First-principles data

Compound; Symmetry; Theory; Mean atomic volume [Å³ per atom]
tetragonal Ga5AuLa; P4/mmm; r2SCAN; 20.6
monoclinic Ti6LaO12; Cm; r2SCAN+U; 11.7
rhombohedral In3Pd4; R-3; r2SCAN; 17.1
tetragonal MoTiHfO6; P42nm; r2SCAN+U; 11.5
orthorhombic Cu6PdGe2; Immm; r2SCAN; 13.2
Y2ZnGa2; P4/mbm; r2SCAN; 21.5
monoclinic UTl4S4; C2/m; r2SCAN+rVV10; 27.8
monoclinic NdPr2Na3Se6; C2/m; r2SCAN+rVV10; 27.2
CaScSi3O8(OH); P-1; r2SCAN; 11.5
rhombohedral GaMg16Ba2; R3m; r2SCAN; 26.1
monoclinic SnAg2Mg8; C2/m; r2SCAN; 22.1
orthorhombic WTi; Cmmm; r2SCAN; 16.2
monoclinic WCoSrO6; C2; r2SCAN+U; 13.2
monoclinic Sc5CS5; C2/m; r2SCAN; 18.1
orthorhombic AlCrB4; Immm; r2SCAN; 8.1
triclinic WTl3Br2Cl6; P-1; r2SCAN+U+rVV10; 30.0